Crystal & System & Theory & Remark & Result \\
\hline
hydroxylated monoclinic HfO2(001), with 7.6 bridging OH per nm² & reaction O-H* + WF6 → O-WF5* + HF (first ligand exchange), 1.06 nm² cell & RPBE//r2SCAN+rVV10 & r2SCAN+rVV10 missed its lab check on barriers; a barrierless path may exist; includes a rearrangement after desorption; other bonds change too; the saddle may be that of another motion & overall energy barrier including desorption (largest rise from any state to a subsequent one) 1.06 eV \\
wurtzite GaN with B on 8.33% of the cation sites & stress-free, one quasi-random Ga44B4N48 cell & r²SCAN & the same calculation in r2SCAN+rVV10 missed its lab check & ε$_{xx}$^∞ (x ⊥ c) 5.37; high-frequency relative permittivity ε$_{∞}$ along c 5.54 \\